| crystal | symmetry | theory | remark | heat of formation [eV/atom] |
|---|---|---|---|---|
| Ga$_{2}$In$_{2}$PAs$_{3}$ | R3m | r2SCAN+D4 | - | -0.37 |
| HfPbSe$_{3}$ | P$\bar{1}$ | AM05 | doubtful: it includes the strain energy of another functional's geometry | -0.88 |
| TiZnAg$_{2}$S$_{2}$Te$_{2}$ | Fmm2 | r2SCAN+SOC | doubtful: it includes the strain energy of another functional's geometry | -0.58 |
| TiW$_{2}$Ta | C2/m | SevenNet-l3i5 (machine-learned potential) | - | -0.09 |
| InGaSb2Se2Te4 | Pm | SCAN | doubtful: it includes the strain energy of another functional's geometry | -0.22 |
| Al$_{2}$Cu$_{2}$Pd$_{2}$ZrHf | P$\bar{4}$m2 | TM | doubtful: it includes the strain energy of another functional's geometry | -0.56 |
| AlGa5N6 | R3 | LDA | - | -0.94 |
| Ti$_{2}$TaC$_{2}$N | P3m1 | vdW-DF3-opt2 | - | -1.19 |